Within vdW-DF, the (1 0 1) surface plane of La4YSn3 (I4/mcm) (d_slab = 13.9 Å) is found to have an electron work function of 2.52 eV.

ordered ThPbI0.5Br5.5 (P1) was studied in DFT-PBEsol, where its E_f equals -1.51 eV per atom.

Within DFT (r2SCAN), SrTaIr2Al (I-4m2) is found to have a lattice parameter a of 4.231 angstrom and a c of 11.24 angstrom.

Within DFT (r2SCAN), ilmenite-type ZnSiO3 is found to have a calculated widest band gap in the vicinity of the Fermi level of 4.719 eV and a calculated gap between the highest occupied and lowest unoccupied levels of 4.719 eV.

Within TASK, the (110) surface of Cd2SeTe (I-42d) (4.4 Å film) is found to have a calculated direct band gap of 3.129 eV.

The (010) surface of Nb3Ru (Immm) (9.0 Å film) was studied in DFT (r2SCAN), where its electron work function equals 4.44 eV.

Within DFT-PBEsol, a neutral La antisite on the Ca site (La_Ca) in CaLa2Zn (P4mm) (simulation box of 32 atoms) is found to have a mean density of states in a window of roughly ±0.4 eV centred on EF of 1.155 states/eV per atom.

The (0 1 0) surface plane of ordered Mg0.5Zn0.5S0.75Te0.25 (Cm) (d_slab = 10.0 Å) was studied in hybrid DFT (HSE06), where its mean nearest-neighbour (NN) spacing equals 2.382 angstrom, its separation of the film's two opposite outermost atomic planes equals 9.121 angstrom and its shortest interatomic contact equals 2.275 angstrom.

A neutral vacant Pt site (Va_Pt) in a sheet of MnPt3O8 (simulation box of 36 atoms) was studied in DFT (r2SCAN) (remark: not the ground state), where its total spin magnetic moment of the cell equals 7 μB and its largest local magnetic moment (spin contribution) equals 2.773 μB.

Hf3Ti2In (Cmmm) was studied in DFT-PBEsol, where its Debye temperature derived from elastic moduli equals 258.1 K.

The (110) surface of CsFe2Se3 (Cmcm) (22.1 Å film) was studied in HISS, where its net spin moment equals 1.00 Bohr magnetons per atom.

Mg3AuAg2 (P4/mmm) was studied in mBEEF, where its calculated bandgap equals 0.00 eV.